Computed values

formula & space group & case & theory & remark & result \\
\hline
bare m-HfO$_2$($\bar{1}$11) surface & - & surface Hf atom (bonded to 6 O, and to N of the adsorbate; 0.9 Å below the adsorbate-free surface's top heavy atom; one of 2 alike) beside the adsorbed product of the step SiH(NMe2)3 → SiH(NMe2)2* + NMe2*, surface coverage 0.76 nm⁻² & HSE06 ΔSCF on r2SCAN+rVV10 geometries & its lab check passed, but had no case like this; the product may have lower forms; less sure for a transition metal in a compound & Hf 4f7/2 chemical shift referenced to the substrate's own Hf 4f7/2 line 0.26 eV \\
amorphous indium-gallium oxide (2:1 In:Ga) & - & Ga atom (with a share of the trapped electrons; neighbours O at 1.86, 1.88 and 1.89 Å; nearest metal In at 2.86 Å; 1.56 Å from the defect) at an O vacancy (charge 0; the missing O was bonded to 2 In and 1 Ga; nearest metals Ga at 1.6 Å, In at 1.9 Å, In at 2.6 Å, Ga at 3.1 Å and In at 3.6 Å) & LAK on r2SCAN geometries & such values missed their lab check; a learned potential made the glass & ⁷¹Ga quadrupole coupling C_Q (eQV_zz/h) -10.1 MHz; asymmetry parameter η of the electric field gradient tensor 0.13 \\
hydroxyl-terminated hexagonal La$_2$O$_3$(0001) with a surface OH density of 10.0 nm⁻² & - & S atom (in SH; bonded to H, and to La of the surface; accepting 5 H bonds from O) of reacted H2S (split into SH (on La) and H (on O)), surface coverage 0.83 nm⁻² & r2SCAN ΔSCF on r2SCAN+rVV10 geometries & not checked against measurements; one of several forms of this termination; the surface is metastable, as it has a lower form; other products may be lower; a little less sure, as it converged slowly & S 2p3/2 binding energy shift relative to S bonded to 2 H in gas-phase H$_2$S -5.41 eV; screening contribution to the S 2p3/2 binding energy shift with respect to S bound to 2 H atoms in gaseous H$_2$S -2.31 eV \\
monoclinic Ga$_2$O$_3$ & - & hydrogen at an interstitial site neighboring an iron dopant on a gallium site, charge 0, spin 2, on the Ga site with 6 O at a mean 2.00 Å, about C1 symmetry, nucleus: Ga with 4 O at 1.81 to 1.86 Å, 3.38 Å from the atom with the most spin & DD-PBE0 on HSE06 geometries & - & ⁶⁹Ga quadrupolar coupling constant C$_Q$ 17.0 MHz; atomic spin population (Voronoi partitioning) 0.005 electrons \\
Co & P6$_3$/mmc & hydrostatic tensile loading & PBEsol & past the first instability in PBEsol & magnetic moment per 2-atom cell at mean linear strain ε̄ = 20% 3.84 Bohr magnetons \\
SiHOC(CF$_3$)(CHC(CF$_3$)(O))(ads) → SiOC(CF$_3$)(CHC(CF$_3$)(O))(ads) + H(ads) on Rh(100) & - & - & optB88-vdW//rev-vdW-DF2 & not checked against measurements & ΔE$_r$ (each adsorbed species calculated separately) -0.32 eV \\
(101) surface of α-cristobalite SiO$_2$ with 4.9 Q³ silanols/nm² & - & band of the bend of CH bonded to two C (mixed with the C-C stretch of CH bonded to two C; the highest in wavenumber of 8 such; one mode per cell) at the reacting site after the step O-H* + SiPh(OMe)3 → O-SiPh(OMe)2* + MeOH, simulation cell of 1.6 nm² & rev-vdW-DF2 & such values missed their lab check in r2SCAN+rVV10; the product may have lower forms & ν̃_harm 1421 cm^-1 \\
(10$\bar{1}$0)-oriented ruthenium with 6.5 × 10¹⁴ oxygen atoms/cm² added to its bare surface & - & recoil ejection of O from the surface, topmost O, bonded to 3 Ru atoms of the slab, initial velocity along the outward normal, 0.92 nm² supercell, T = 0 K & r2SCAN molecular dynamics & this method missed its lab check on differences between elements' cohesive energies; from the kinematics of one elastic head-on hit from behind, so not a sputtering threshold & He ion energy required to give the threshold recoil in a head-on elastic collision 9.28 eV; Ne ion energy required to give the threshold recoil in a head-on elastic collision 6.02 eV; Ar ion energy required to give the threshold recoil in a head-on elastic collision 7.28 eV; Kr ion energy required to give the threshold recoil in a head-on elastic collision 11.0 eV; Xe ion energy required to give the threshold recoil in a head-on elastic collision 15.3 eV; threshold electron energy for knock-on ejection 41.6 keV \\
amorphous In-Zn oxide (In:Zn = 5:1) & - & O atom (bonded to 4 In at 2.13 to 2.30 Å), defect-free, quenched sample 5 & HSE06 on r2SCAN geometries & such values missed their lab check; a learned potential made the glass & ¹⁷O QCC (C_Q) -1.55 MHz \\
fluorine interstitial (F_i) in amorphous Ga-Zn oxide with Ga:Zn = 2:1 & - & site where it relaxes to a fluoride ion in the -1 charge state, F coordinated to Ga (1.89 Å) and Zn (2.16 Å), Fermi level at the CBM, relative to ½F$_2$ & r²SCAN & a learned potential made the glass; not checked against measurements; one site in one model & charged-state formation energy (q = -1) -3.26 eV \\
amorphous Si$_3$N$_4$ with surface densities of 4.3 F per nm² and 4.3 NH per nm² & - & C atom (bonded to 3 H and N; one of 2 alike) of intact adsorbed HNMe2, surface coverage 0.86 nm⁻² & PBEsol ΔSCF on r2SCAN+rVV10 geometries & not checked against measurements; one small patch, and a learned potential made the glass; the surface is metastable, as it has a lower form & C 1s CLS referenced to C bonded to 3 H and N in free HNMe2 molecule 0.04 eV \\
Ru$_2$Al$_3$ & I4/mmm & B at a vacancy trap on the Al sublattice, minimum-energy Al position, B coordination: 4 Ru + 1 Al & r²SCAN & - & lowest of the three local vibrational mode energies of B (host atoms fixed) 56 meV; second-lowest of the three local vibrational mode energies of B (host atoms fixed) 64 meV; vibrational quantum hν of B in a rigid host (stiffest of three modes) 64 meV \\